When the (0001) surface plane of Ni2SrAs (space group R-3m) (no spin) is calculated with PBEsol, the surface energy is 1.01 J/m².

When the (211) surface of AgGaTe2 (space group I-42d) is calculated with r2SCAN+rVV10, the surface energy is 0.50 J/m².

When the (-211) surface of HfZr2TiO8 (space group P-1) is calculated with r2SCAN, the surface energy is 1.18 J/m².

When the (311) surface plane of Rh2Ge (space group Fm-3m) is calculated with r2SCAN, the surface energy is 1.81 J/m².

We ran r2SCAN on the (100) surface plane of AlLaSrSiO6 (space group F-43m) (remark: may be polar) and found that its surface energy is 1.72 J/m².

We ran r2SCAN on the (221) surface plane of CuNi3 (space group Pm-3m) and found that its surface energy is 2.23 J/m².

We ran r2SCAN+rVV10 on the (310) surface plane of Co2NiCaO6 (space group Cmcm) (no spin) and found that its surface energy is 1.74 J/m².

When the (110) surface plane of Al3Fe5 (space group Im-3m) is calculated with r2SCAN, the surface energy is 1.91 J/m².

We ran r2SCAN on the (116) surface of Hf2Nb9Tc (space group Pmma) and found that its surface energy is 2.22 J/m².

We ran r2SCAN on the (103) surface plane of Cu4Zr5 (space group I4/mmm) and found that its surface energy is 1.95 J/m².

We ran r2SCAN on the (101) surface plane of BeCo4Ti2Si (space group I41/amd) and found that its surface energy is 2.84 J/m².

We ran r2SCAN on the (11-21) surface of Ti6O9(BO3)N (space group P-6) and found that its surface energy is 1.25 J/m².